Q: What does optB86b-vdW give for parallel-stacked bilayer WSe<sub>2</sub> in AbA BcB registry (under a vertical pressure of 0.5 GPa, sites lettered from the bottom, anions in capitals) (remark: not checked against measurements; sensitive to the choice of valence shells)?
A: The interlayer spacing between the facing atomic planes is 3.132 Å.